## baddeleyite (ZrO2), Zr self-interstitial (Zr_{i}), charge -1, spin 1/2, about C1 symmetry, nucleus: Zr with 6 O at 2.13 to 2.48 Å and 2 Zr at 2.63 to 2.67 Å, part of the defect, 2.67 Å from the atom with the most spin
PBEsol on HSE06 geometries results
remark: not checked against measurements
quadrupolar coupling constant of ⁹¹Zr: -55.6 MHz